Simulation summary

Formula; Symmetry; Theory; Result; measured
orthorhombic KSi2N3; Cmc21; DFT-r2SCAN; "mass per unit volume 3.40 g cm⁻³; energy above the convex hull of competing phases 21 meV atom⁻¹; cohesive energy E_c 5.21 eV atom⁻¹"; -
tetragonal tungsten disilicide; -; revTPSS; "mass per unit volume 10.00 g cm⁻³; Fermi-level density of states 0.08 per eV per atom"; density = 9.75 g/cm³ (MoSi2 type (C11b), X-ray density)
zinc-blende magnesium oxide; -; DFT-r2SCAN; "mass per unit volume 2.82 g cm⁻³; energy above the convex hull of competing phases 151 meV atom⁻¹; cohesive energy E_c 5.10 eV atom⁻¹"; "MgO (Fm-3m): density = 3.58 g/cm³ (Irtran 5); MgO (cubic, Fm-3m): cohesive energy = 5.17 eV per atom (atomization enthalpy at 298 K, thermochemical cycle)"
Hf2(CN2)N2; P-3m1; DFT-r2SCAN; "mass per unit volume 8.21 g cm⁻³; energy above the convex hull of competing phases -41 meV atom⁻¹; cohesive energy E_c 6.94 eV atom⁻¹"; -